DFT results

r2SCAN run on Co2Zn2SnGe (space group Cm), 2/2 superlattice finished: ρ = 7.819 g/cm³, nearest-neighbor distance averaged over all atoms = 2.440 angstrom, unit-cell parameter a = 8.365 angstrom, b = 5.374 angstrom, c = 8.314 angstrom, lattice parameter β (conventional cell) = 90.14 deg
r2SCAN run on NbTaGa (space group P63/mmc) finished: ρ = 11.30 g/cm³, nearest-neighbor distance averaged over all atoms = 2.689 angstrom, unit-cell parameter a = 4.632 angstrom, c = 5.436 angstrom, avg. distance from Ga to its 11 NNs = 2.860 angstrom
r2SCAN run on WNi4 (space group Immm) finished: ρ = 12.03 g/cm³, nearest-neighbor distance averaged over all atoms = 2.461 angstrom, unit-cell parameter a = 2.582 angstrom, b = 3.566 angstrom, c = 12.55 angstrom, avg. distance from W to its 12 NNs = 2.557 angstrom
r2SCAN run on gallium vanadate (space group P2/c) finished: ρ = 5.286 g/cm³, nearest-neighbor distance averaged over all atoms = 1.815 angstrom, unit-cell parameter a = 4.445 angstrom, b = 5.470 angstrom, c = 4.773 angstrom, lattice parameter β (conventional cell) = 90.52 deg